Compound & Symmetry & Theory & Formation energy [eV/atom] \\
\hline
ZrSnW2N6 & P3 & r2SCAN+rVV10 & -0.7 \\